Simulation summary

According to HSE06 on r2SCAN geometries, an O atom (bonded to 2 In and 2 Ga; to 2 In and 1 Ga without the defect; 3.70 Å from the defect) at an O vacancy (charge +2; the missing O was bonded to 1 In, 1 Ga and 1 Zn; nearest metals Zn at 2.0 Å, Ga at 2.5 Å, In at 2.5 Å, Zn at 3.2 Å and Ga at 3.6 Å) in amorphous In-Ga-Zn oxide (In:Ga:Zn = 4:2:3) (remark: such values missed their lab check; a learned potential made the glass) has a quadrupole coupling C_Q of ¹⁷O of 2.46 MHz.